Calculated properties

- Zn4Pt3La2Mg in C222, no. 21, Al on the Zn site (Al(Zn)) (site 1 of 3), substituted fraction x = 1/12: r²SCAN cell parameter a 5.804 Å, lattice parameter b 5.814 Å, length of lattice vector c 11.71 Å, average distance from the impurity site to the 8 nearest atoms 2.734 Å, atomic volume change ΔΩ/Ω0 0.214 %
- MoW2NbTe8 in P3m1, no. 156: r2SCAN+rVV10 cell parameter a 3.575 Å, length of lattice vector c 28.27 Å
- Ag2V3SbS6 in P-62m, no. 189: r²SCAN cell parameter a 5.481 Å, length of lattice vector c 8.116 Å
- BiO2 in Pnna, As substituting for Bi (site 1 of 2), 1 in 16: r²SCAN cell parameter a 5.737 Å, lattice parameter b 12.07 Å, length of lattice vector c 5.092 Å, average distance from the impurity site to the 6 nearest atoms 2.336 Å, atomic volume change ΔΩ/Ω0 -1.298 %
- Hf5Ti2C7 in P-1, P substituting for C (site 2 of 4), 1 in 14: r²SCAN cell parameter a 3.259 Å, lattice parameter b 7.295 Å, length of lattice vector c 7.984 Å, average distance from the impurity site to the 6 nearest atoms 2.444 Å, atomic volume change ΔΩ/Ω0 3.262 %
- Ti2WNbO8 in Cmm2, no. 35: r²SCAN cell parameter a 6.667 Å, lattice parameter b 6.737 Å, length of lattice vector c 5.883 Å
- cubic CaSiO3 perovskite in Pm-3m, Ag substituting for Ca, 1 in 8: r²SCAN cell parameter a 3.574 Å, average distance from the impurity site to the 12 nearest atoms 2.572 Å, atomic volume change ΔΩ/Ω0 0.280 %
- Cu2ZnSiS4 in Pmn21, I substituting for S (site 1 of 3), 12.5% I: HSE cell parameter a 7.404 Å, lattice parameter b 6.802 Å, length of lattice vector c 6.273 Å, average distance from the impurity site to the 4 nearest atoms 2.746 Å, atomic volume change ΔΩ/Ω0 7.679 %
- zinc hexafluorotitanate (ZnTiF6) in R-3, no. 148: r²SCAN cell parameter a 5.147 Å, length of lattice vector c 13.52 Å
- AlMoTi2 in P4/mmm, no. 123: r²SCAN cell parameter a 3.248 Å, length of lattice vector c 6.084 Å
- Mg12W6O29N in Cm: HSE cell parameter a 10.10 Å, lattice parameter b 11.37 Å, length of lattice vector c 10.04 Å
- BiMnAsO5 in P-1, no. 2, Ni on the Mn site (Ni(Mn)), substituted fraction x = 1/4: r²SCAN cell parameter a 5.329 Å, lattice parameter b 6.860 Å, length of lattice vector c 6.900 Å, average distance from the impurity site to the 6 nearest atoms 2.090 Å, atomic volume change ΔΩ/Ω0 -1.571 %
- ZnMgO2 in P2/m, no. 10, N on the O site (N(O)) (next to 4 Mg and 2 Zn), substituted fraction x = 1/16: r²SCAN cell parameter a 5.199 Å, lattice parameter b 2.998 Å, length of lattice vector c 9.948 Å, average distance from the impurity site to the 6 nearest atoms 2.113 Å, atomic volume change ΔΩ/Ω0 0.488 %
- MoWSSe3 in Pmm2, no. 25: r2SCAN+D3(BJ) cell parameter a 3.270 Å, lattice parameter b 12.90 Å, length of lattice vector c 5.654 Å
- Zn3Hg2Cd2Te7 in Cm, no. 8, As on the Te site (As(Te)) (site 2 of 7), substituted fraction x = 1/21: r²SCAN cell parameter a 7.738 Å, lattice parameter b 4.472 Å, length of lattice vector c 25.96 Å, average distance from the impurity site to the 4 nearest atoms 2.565 Å, atomic volume change ΔΩ/Ω0 -1.376 %
- BaCu6SeTe6 in P2: r²SCAN cell parameter a 6.948 Å, lattice parameter b 6.968 Å, length of lattice vector c 7.045 Å